{"formula": "CuAu-ordered Ga₂AsP", "xc": "DFT-r2SCAN", "remark": "signs depend on the cell's orientation", "ionic contribution to the electro-optic coefficient r51 [pm/V]": 0.67, "ionic contribution to the electro-optic coefficient r13 [pm/V]": 0.69}
{"formula": "HfCaO₃", "sg": "P4mm", "xc": "DFT-r2SCAN", "remark": "signs depend on the cell's orientation", "ionic contribution to the electro-optic coefficient r51 [pm/V]": -15.7, "ionic contribution to the electro-optic coefficient r33 [pm/V]": -4.47, "ionic contribution to the electro-optic coefficient r13 [pm/V]": -3.01}
{"formula": "MgSnO3", "sg": "R3c", "xc": "DFT-r2SCAN", "remark": "signs depend on the cell's orientation", "ionic contribution to the electro-optic coefficient r13 [pm/V]": -2.40, "ionic contribution to the electro-optic coefficient r22 [pm/V]": -0.08, "ionic contribution to the electro-optic coefficient r33 [pm/V]": -1.20, "ionic contribution to the electro-optic coefficient r51 [pm/V]": -0.06}
{"formula": "Ga₂ZnS₄", "sg": "P4̄2m", "xc": "DFT-r2SCAN", "remark": "signs depend on the cell's orientation", "ionic contribution to the electro-optic coefficient r41 [pm/V]": -0.28, "ionic contribution to the electro-optic coefficient r63 [pm/V]": -0.22}
{"formula": "YSiBO₅", "sg": "P3₁", "xc": "DFT-r2SCAN", "remark": "signs depend on the cell's orientation", "ionic contribution to the electro-optic coefficient r22 [pm/V]": 0.24, "ionic contribution to the electro-optic coefficient r11 [pm/V]": -0.06, "ionic contribution to the electro-optic coefficient r51 [pm/V]": 0.19, "ionic contribution to the electro-optic coefficient r41 [pm/V]": -0.20, "ionic contribution to the electro-optic coefficient r33 [pm/V]": 0.15, "ionic contribution to the electro-optic coefficient r13 [pm/V]": -0.25}
{"formula": "VO2F", "sg": "Cc", "xc": "DFT-r2SCAN", "remark": "signs depend on the cell's orientation", "ionic contribution to the electro-optic coefficient r33 [pm/V]": 72.8, "ionic contribution to the electro-optic coefficient r31 [pm/V]": -48.8, "ionic contribution to the electro-optic coefficient r53 [pm/V]": -26.2, "ionic contribution to the electro-optic coefficient r51 [pm/V]": 23.6, "ionic contribution to the electro-optic coefficient r23 [pm/V]": 17.2, "ionic contribution to the electro-optic coefficient r42 [pm/V]": 8.63}
{"formula": "Li2ZrTeO6", "sg": "R3", "xc": "DFT-r2SCAN", "remark": "signs depend on the cell's orientation", "ionic contribution to the electro-optic coefficient r33 [pm/V]": 3.91, "ionic contribution to the electro-optic coefficient r13 [pm/V]": -2.34, "ionic contribution to the electro-optic coefficient r22 [pm/V]": -0.47, "ionic contribution to the electro-optic coefficient r11 [pm/V]": -0.34, "ionic contribution to the electro-optic coefficient r41 [pm/V]": -0.36, "ionic contribution to the electro-optic coefficient r51 [pm/V]": 0.30}
{"formula": "CaGeTe₂", "sg": "Pm", "xc": "r²SCAN and r²SCAN+rVV10", "remark": "signs depend on the cell's orientation", "ionic contribution to the electro-optic coefficient r62 [pm/V]": -40.3, "ionic contribution to the electro-optic coefficient r33 [pm/V]": 12.7, "ionic contribution to the electro-optic coefficient r11 [pm/V]": -8.98, "ionic contribution to the electro-optic coefficient r21 [pm/V]": -2.22, "ionic contribution to the electro-optic coefficient r31 [pm/V]": 4.31, "ionic contribution to the electro-optic coefficient r13 [pm/V]": -3.09}